DFT results

Within r2SCAN, Si4SnGe3 (space group Pm-3m) is found to have an E_form of 0.51 eV/atom.

Within optB88-vdW, HfZrS4 (space group P2/m) is found to have a calculated band gap of 0.72 eV.

The (010) face of tantalum pentoxide (space group Pmmn) (d_slab = 13.1 Å) was studied in PBE, where its surface formation energy equals 0.63 J/m².

Within PBE, an isolated sheet of lead selenide (space group Cmcm) (2-layer) is found to have an electron affinity (EA) of 3.35 eV. As measured, PbSe (Fm-3m) has an electron affinity of 4.2 eV.

Within PBE, the (110) face of YScN2 (yttrium scandium nitride) (space group P4/mmm) (d_slab = 9.4 Å) is found to have an electron affinity (EA) of 3.03 eV.

Within PBE, NaLi3S6 (space group Cm) (remark: doubtful: it includes the strain energy of another functional's geometry) is found to have an enthalpy of mixing ΔH_mix from the Cmc21 end members Na2S3 and Li2S3 of 2.759 meV atom⁻¹.

The (110) surface of MoB4 (space group Immm) (5.1 Å film) was studied in rev-vdW-DF2 (remark: doubtful: it includes the strain energy of another functional's geometry), where its surface formation energy equals 2.30 J/m².

Within PBE0@PBE, the (11-20) face of magnesium germanium nitride (space group P3m1) (d_slab = 16.0 Å) is found to have an electron affinity (EA) of 3.38 eV.